the reaction Rh(CH2CHCH2)(CO)2* + O* → Rh(CH2CHCH)(CO)2* + OH* on Rh(111) precovered with 7.9 O per nm², 1.01 nm² cell | harmonic transition-state theory on r2SCAN+rVV10//rev-vdW-DF2 (remark: the same calculation in rev-vdW-DF2 missed its lab check on clean surfaces' barriers; the layer rearranges into a higher form than its reference, and a lower one may exist; the search may have missed a lower arrangement of the layer; the slab's lower magnetic state isn't used; may be too fast, as any rise to the separated fragments isn't counted) | 200 °C forward rate constant per site at unit coverages, log10(k/s⁻¹) -4.0 | 300 °C forward rate constant per site at unit coverages, log10(k/s⁻¹) -1.0 | 400 °C forward rate constant per site at unit coverages, log10(k/s⁻¹) 1.1
CC(O)O(ads) → CO<sub>2</sub>(ads) + C(ads) on Ir(100) | harmonic transition-state theory on RPBE//rev-vdW-DF2 | log10 of the rate constant of the forward reaction in s⁻¹ at 200 °C 8.3 | log10 of the rate constant of the forward reaction in s⁻¹ at 300 °C 9.3 | log10 of the rate constant of the forward reaction in s⁻¹ at 400 °C 10.0 | log10 of the backward rate constant in site⁻¹ s⁻¹ at 300 °C and unit coverages 8.2
CH<sub>3</sub>CH<sub>2</sub>OH* → CH<sub>3</sub>CH<sub>2</sub>O* + H* on Ru(0001) already carrying 2.9 × 10¹⁴ CH<sub>2</sub>CHCH<sub>2</sub>/cm², slab area 1.02 × 10⁻¹⁴ cm² per cell | harmonic transition-state theory on rev-vdW-DF2 (remark: this method missed its lab check on clean surfaces' barriers) | log10 of the rate constant of the forward reaction in s⁻¹ at 200 °C 9.1 | log10 of the rate constant of the forward reaction in s⁻¹ at 300 °C 9.6 | log10 of the rate constant of the forward reaction in s⁻¹ at 400 °C 10.0 | log10 of the backward rate constant in site⁻¹ s⁻¹ at 300 °C and unit coverages 2.8